Calculations on KCaAs (space group P4/nmm) with PET-OMAD-S (machine-learned potential) yield a bulk modulus of 22 GPa.

With r2SCAN+SOC, we obtain for a neutral zirconium monovacancy in hexagonal ZrScSi (space group P-62m) (pure-element reservoirs, 27-atom supercell) (remark: doubtful: it includes the strain energy of another functional's geometry) a defect formation energy of 2.77 eV.

With r2SCAN+SOC, we obtain for a tin dopant on a bismuth site in tetragonal BiIn4Te2 (space group I41/amd) (1 out of 4) (remark: doubtful: it includes the strain energy of another functional's geometry) a substitution energy of 0.20 eV.

Calculations on the (101) surface of U2N2Te (space group I4/mmm) (3.7 Å film) with PBEsol yield a surface energy of 1.26 J/m2.

With r²SCAN, we obtain for a zinc dopant on a calcium site in orthorhombic SnCa2O4 (space group Pbam) (1 out of 8) a theoretical widest gap near the Fermi level of 3.170 eV and a theoretical gap between filled and empty levels of 3.170 eV. When undoped SnCa2O4 (Pbam) is measured, the band gap is 5.05 eV.

Calculations on rhombohedral Zn3Mg3SeO5 (space group R32) with PBEsol+D3 yield a mean electron mass of 0.18 m_e.

With AM05, we obtain for a phosphorus dopant on a sulfur site (site 2 of 3) in orthorhombic K3HWOS4 (space group Pmn21) (1 out of 16) (remark: doubtful: it includes the strain energy of another functional's geometry) a substitution energy of 2.82 eV.

Calculations on an iron dopant on a bismuth site in tetragonal Bi2O2Se (space group I4/mmm) (1 out of 10) with PBE0 yield a theoretical widest gap near the Fermi level of 1.745 eV, a theoretical gap between filled and empty levels of 1.745 eV, a net spin moment of the cell of 5 μB and a largest spin moment on one atom of 4.024 μB.

Calculations on the CrB-type TaB (100) surface (6.5 Å slab) with PBEsol yield a surface energy of 4.47 J/m2.

Calculations on a magnesium dopant on a copper site in orthorhombic HgCu2GeS2Te2 (space group Fmm2) (1 out of 8) with r²SCAN yield a substitution energy of -1.36 eV.

Calculations on the (100) surface of NiSbAs (space group Pmn21) (9.3 Å film) with SCAN+rVV10 (remark: doubtful: it includes the strain energy of another functional's geometry) yield a surface energy of 1.21 J/m2.

Calculations on the orthorhombic ZnNi2Sc2 (010) surface (space group Immm) (5.1 Å slab) with PBEsol yield a density of states within about 0.2 eV of the Fermi level of 1.031 states/eV per atom.

Calculations on a neutral Cd vacancy (site 2 of 2) in Cd2HgS3 (space group P3m1) (24-atom cell) with PBEsol (remark: doubtful: the moment doesn't fit the electron count, so bands are partly filled on this k-mesh) yield a theoretical widest gap near the Fermi level of 0.504 eV and a theoretical gap between filled and empty levels of 0.000 eV.

With LDA, we obtain for a phosphorus dopant on a nitrogen site (next to 4 Ge) in rhombohedral HfGe5N8 (space group R-3m) (1 out of 16) (remark: doubtful: it includes the strain energy of another functional's geometry) a substitution energy of 2.39 eV.

Calculations on a neutral rubidium monovacancy in layered perovskite NiRb2F4 (28 atoms per supercell) with DD-RSH-CAM yield a net spin moment of the cell of 1 μB.

With PBEsol, we obtain for monoclinic K7RbH2Cl2Br4 (space group Cm) (remark: doubtful: two programs disagree under PBEsol) a hole mass (harmonic mean over directions) of 4.459 m_e.

With PBEsol, we obtain for the orthorhombic ordered In0.6Al0.4Sb (100) surface (space group Imm2) (4.5 Å slab) an ionization energy of 4.95 eV.

Calculations on Al5P4Sb (space group Cm) with HSE06 yield a theoretical widest gap near the Fermi level of 1.260 eV and a theoretical gap between filled and empty levels of 1.260 eV.

Calculations on a nitrogen dopant on a carbon site (site 1 of 2) in hexagonal W4C3Si (space group P63/mmc) (with 16.7% nitrogen) with PBEsol yield a density of states within about 0.4 eV of the Fermi level of 0.584 states/eV per atom.

Calculations on Cu substituting for B in zinc-blende BP (space group F-43m) (6.25% Cu) with PBEsol (remark: doubtful) yield a net spin moment of the cell of 0.406 μB and a largest spin moment on one atom of 0.069 μB.

With PBEsol, we obtain for a tin dopant on an arsenic site (site 2 of 2) in rhombohedral Y8GeAs4S3 (space group R-3m) (1 out of 8) a substitution energy of 2.27 eV.

With rMGGAC, we obtain for PdTe (space group R3m) a density of states within about 0.4 eV of the Fermi level of 0.440 states/eV per atom.

Calculations on Ni2Cu (space group I41/amd) with vdW-DF2 yield a net moment of 0.27 μB/atom.

With DD-PBE0, we obtain for a tellurium dopant on a chlorine site in tetragonal Bi2GdO4Cl (space group P4/mmm) (1 out of 4) (remark: doubtful) a largest spin moment on one atom of 6.824 μB.